Computed values

Ga2Ge2Mg (P-3m1, #164)
functional: r²SCAN
electrons per atom (filled shells, Ge 4p): 3.3
band centre from the Fermi level (filled shells, Ge 4p): -3.24 eV

glycine silver nitrate (P21/c, #14)
functional: r2SCAN+rVV10
electrons per atom (filled shells, N 2p): 2.8
band centre from the valence band top (filled shells, N 2p): -8.19 eV
electrons per atom (filled shells, H 1s): 0.5
band centre from the valence band top (filled shells, H 1s): -7.07 eV